Computed values

When antimony incorporated on the lutetium sublattice in M-type LuTaO<sub>4</sub> in C2/c (1 of 4 replaced) is calculated with r2SCAN+D3(BJ), the substitution energy is 7.56 eV.

When neutral antisite titanium on the niobium sublattice in Nb2 O6 Sr1 Ti2 in P4/mmm (44 atoms per supercell, pure elements as reference) is calculated with PBEsol, the formation energy is -0.89 eV.